First-principles data

Task: estimate the TASK result for an O vacancy near the interface of amorphous SiO2 on amorphous InGaZnO4 (model 2) (0.5 Å into the amorphous InGaZnO4 from interface 2) (remark: one site in one model; one charge is only metastable; the defect moves or rebonds away from this site; a lower structure may be missing; the same calculation in HSE06 missed its lab check).
Answer: defect level (+2/+1) above E_V of a-InGaZnO₄ 3.73 eV